Simulation summary

| Formula | System | Theory | Remark | Result |
|---|---|---|---|---|
| Ni in place of one Si atom 1.9 Å below the Si-terminated NbSi2(10-12) surface | - | BEEF-vdW on rescaled rev-vdW-DF2 geometries | the same calculation in rev-vdW-DF2 missed its lab check on pure metals | substitution energy (Ni taken from ferromagnetic solid Ni, Si returned to solid Si) 1.04 eV; segregation energy (from the like site 4.1 Å deep, negative if this site is favored) -0.27 eV |
| Cl in place of one Ti atom 2.8 Å below the Si/Ti-terminated C54-TiSi2(131) surface | axes a < b < c, Cl relaxes off the site | BEEF-vdW on rescaled rev-vdW-DF2 geometries | the same calculation in rev-vdW-DF2 missed its lab check on pure metals; metastable, as a structure with a displaced host atom lies over 1 eV lower | substitution energy (Cl taken from gaseous HCl minus ½ H2, Ti returned to solid Ti) 5.25 eV |
| Cu in place of one W atom 1.5 Å below the W(100) surface | - | rev-vdW-DF2 | this method missed its lab check on pure metals | substitution energy (Cu taken from solid Cu, W returned to solid W) 1.41 eV; segregation energy (from the like site 4.6 Å deep, negative if this site is favored) -0.24 eV |
| Sn_Ir defect 1.8 Å below the Ir(100) surface | - | RPBE on rescaled rev-vdW-DF2 geometries | the same calculation in rev-vdW-DF2 missed its lab check on pure metals; the real surface reconstructs, unlike this one | substitution energy (Sn taken from solid α-Sn, Ir returned to solid Ir) 0.77 eV; segregation energy (from the like site 3.8 Å deep, negative if this site is favored) 0.03 eV |
| one B atom filling a single Si vacancy 2.6 Å beneath the Si/Ti-terminated (0001) facet of Ti5Si3 | - | r2SCAN+rVV10 on rescaled rev-vdW-DF2 geometries | the same calculation in rev-vdW-DF2 missed its lab check on pure metals; the slab may have a lower magnetic state | substitution energy (B taken from gaseous BH3 minus 3/2 H2, Si returned to solid Si) 0.20 eV; segregation energy (from the like site 5.1 Å deep, negative if this site is favored) -0.03 eV |
| C-doped Ru(0001) (one substitutional C in the topmost layer) | structural relaxation displaces carbon from the site | r2SCAN+rVV10 on rescaled rev-vdW-DF2 geometries | the same calculation in rev-vdW-DF2 missed its lab check on pure metals; metastable, as the impurity lies lower away from the site | substitution energy (C taken from gaseous CH4 minus 2 H2, Ru returned to solid Ru) 3.30 eV; segregation energy (from the like site 4.2 Å deep, negative if this site is favored) -1.47 eV |
| B_Rh defect 3.7 Å below the Rh(100) surface | structural relaxation displaces boron from the site | RPBE on rescaled rev-vdW-DF2 geometries | the same calculation in rev-vdW-DF2 missed its lab check on pure metals | substitution energy (B taken from gaseous BH3 minus 3/2 H2, Rh returned to solid Rh) 0.26 eV |
| Ta-doped Mo(100) (one substitutional Ta in the topmost layer) | - | r2SCAN+rVV10 on rescaled rev-vdW-DF2 geometries | the same calculation in rev-vdW-DF2 missed its lab check on pure metals | substitution energy (Ta taken from solid Ta, Mo returned to solid Mo) -0.35 eV; segregation energy (from the like site 4.6 Å deep, negative if this site is favored) 0.00 eV |